DFT results

compound  system  theory  remark  electric quadrupole coupling constant C_Q of the O-17 nucleus [MHz]  asymmetry η_Q of the quadrupole coupling tensor
a-InGaZnO (In:Ga:Zn = 3:2:1)  O atom (bonded to 1 In, 1 Ga and 1 Zn; to 1 In, 1 Ga and 2 Zn without the defect; 2.80 Å from the defect) at an O vacancy (charge 0; the missing O was bonded to 1 In, 2 Ga and 1 Zn; nearest metals In at 1.6 Å, Ga at 1.6 Å, Ga at 2.7 Å, Zn at 3.1 Å and Ga at 3.2 Å)  r2SCAN meta-GGA  such values missed their lab check; a learned potential made the glass; the structure isn't a minimum in HSE06  4.99  0.18